Compound & Space group & Method & Remark & Theoretical band gap E$_g$ [eV] \\
\hline
NdYSc2O6 & I-4m2 & r²SCAN & 4f levels left out & 3.3 \\